DFT results

hybrid DFT (HSE06) gives Ti on Mg's site in MgO [Fm-3m] (charge +1, spin 1/2, about D4h symmetry, nucleus: O with 1 Ti at 2.09 Å and 5 Mg at 2.12 to 2.14 Å, 2.09 Å from the atom with the most spin, mean of 4 alike) an isotropic ¹⁷O hyperfine constant A_iso of 0.91 MHz, an anisotropic ¹⁷O hyperfine coupling constant b (A∥ = a + 2b) of -4.02 MHz, a quadrupolar coupling constant χ of oxygen-17 of 0.81 MHz, an asymmetry of the EFG tensor of 0.67, a net spin within the atom's Voronoi cell of 0.028 electrons and a p contribution to the site's PAW-sphere spin magnetisation of 0.010 electrons.
HISS predicts that the aluminum–hydrogen complex (Al(Si)–H(i)) in β-silicon nitride (total magnetic moment 1 μB for q = -1 and 0 μB for q = -2) (remark: one charge is never the lowest (negative U); it has rearranged away from the named sites; the pair isn't bound at some charges; such values missed their lab check) has an E_rel (q = -1, from the q = -2 geometry) of 2.37 eV and an E_rel (q = -2, from the q = -1 geometry) of 1.74 eV.
hybrid DFT (HSE06) gives a rhodium dopant on an indium site in indium gallium zinc oxide [#160] (remark: less sure for a partly filled d or f shell; a charge may not be stable; the host's gap may be too narrow) a (+2/+1) double donor level above the valence band of 0.15 eV.
RPBE ΔSCF on r²SCAN+rVV10 geometries gives a Si atom (bonded to 3 H, and to Ir of the surface) of intact adsorbed SiH3 on Ir(111), with a quarter layer of O in fcc hollows (2×2) (coverage 0.98 per nm²) (remark: its lab check passed, but had no case like this; at best metastable, as a reacted form is lower) a Si 2p3/2 core-level binding energy relative to E_F (calibrated against one experimental peak) of 98.77 eV.